formula; symmetry; system; theory; result
CdLa₅S₈; I4̄; -; r2SCAN meta-GGA; "density of states within about 0.4 eV of the Fermi level 0.340 states/eV per atom; shear modulus (Hill average) 24.37 GPa; Young's modulus (Hill average) 65.03 GPa; elastic constant C11 110.9 GPa; elastic constant C12 31.89 GPa; elastic constant C13 44.34 GPa"
Hf₃Co₆B₃Si₂Ge; Fmm2; -2.25% isotropic strain within the (001) plane; DFT (PBEsol); "density of states within about 0.4 eV of the Fermi level 0.537 states/eV per atom; energy relative to the unstrained cell 15.38 meV/atom; mean in-plane stress, positive in tension -9.696 GPa"